First-principles data

TlMnAlF$_{6}$ in P312, no. 149, S$_{F}$ defect, 1 of 18 replaced / r2SCAN meta-GGA / substitution energy E$_{sub}$ 4.34 eV
Fe$_{2}$Pd$_{3}$Ni$_{3}$ in Pmmm, no. 47, Zn$_{Ni}$ defect (site 2 of 3), 1 of 12 replaced / r2SCAN meta-GGA / substitution energy E$_{sub}$ -0.29 eV
CuAu-type NbIr, Mo$_{Nb}$ defect, 1 of 16 replaced / optB88-vdW (remark: doubtful: it includes the strain energy of another functional's geometry) / substitution energy E$_{sub}$ 0.26 eV
Sc$_{3}$Hf$_{2}$Sb$_{3}$ in P6$_{3}$/mcm, no. 193, In$_{Sb}$ defect, 1 of 12 replaced / PET-OMat-S (machine-learned potential) / substitution energy E$_{sub}$ 1.08 eV
La$_{2}$PoH$_{4}$ in R$\bar{3}$m, no. 166, Bi$_{Po}$ defect, 1 of 4 replaced / PET-MAD-S 1.6 (machine-learned potential) / substitution energy E$_{sub}$ 1.39 eV
ZnSiO$_{3}$ (zinc metasilicate) in Ibam, no. 72, Bi$_{Si}$ defect, 1 of 8 replaced / r2SCAN meta-GGA / substitution energy E$_{sub}$ 7.50 eV
MgCo2P2 in I4/mmm, Sr substituting for Mg, 1 in 5 / HSE06 hybrid DFT (remark: doubtful: it includes the strain energy of another functional's geometry) / substitution energy E$_{sub}$ -2.30 eV
Sb$_{4}$STe$_{5}$, Bi$_{Te}$ defect (site 3 of 3) in a sheet, 1 of 10 replaced / DFT-LDA (remark: doubtful: it includes the strain energy of another functional's geometry) / substitution energy E$_{sub}$ 1.19 eV